{"formula": "single layer of In2S3 adopting an α-In2Se3-type lattice", "case": "at -1% biaxial strain, uniform polarization reversal at fixed lattice, starting with the fourfold metal below and sixfold above, s is the path length over all atoms", "xc": "r2SCAN+rVV10", "remark": "not checked against measurements", "electrostatic potential difference Δφ at reaction coordinate s = 5.61 Å, vacuum above minus below [V]": 1.66}